Calculated properties

CaZnVO4 (Imma) was studied in HSE, where its formation energy equals -2.4 eV/atom. Within optPBE-vdW, Au2 S2 Se2 Si1 Zn1 (C2, No. 5) is found to have a formation energy of -0.4 eV/atom. Within HSE, Zr2PdAu (Fm-3m) is found to have a formation energy of -0.5 eV/atom. Within r²SCAN+D3(BJ), Cd1 Cu2 S1 Sn1 Te3 (Cm, No. 8) is found to have a formation energy of -0.3 eV/atom. Within N12, Ag8 Au2 In1 Sb1 (C2/m, No. 12) is found to have a formation energy of -0.1 eV/atom. Pt3AuZn4 (P4/mmm) was studied in HSE (remark: doubtful: it includes the strain energy of another functional's geometry), where its formation energy equals -0.6 eV/atom. In1 Ni2 Zn1 (P4/mmm, No. 123) was studied in GGA-PBEsol, where its formation energy equals -0.2 eV/atom. Within GGA-PBEsol, Sb2 Sc1 Y1 (R-3m, No. 166) is found to have a formation energy of -1.1 eV/atom. Within HSE, Se1 Zr1 (Cmcm, No. 63) (remark: doubtful: it includes the strain energy of another functional's geometry) is found to have a formation energy of -1.5 eV/atom. Ag1 Cu3 Ni1 (Imm2, No. 44) was studied in HSE, where its formation energy equals 0.1 eV/atom. Au2 Cu1 In4 (R-3m, No. 166) was studied in HSE, where its formation energy equals -0.2 eV/atom. Within r²SCAN+D4, Cs2SI4 (I4/mmm) is found to have a formation energy of -1.1 eV/atom.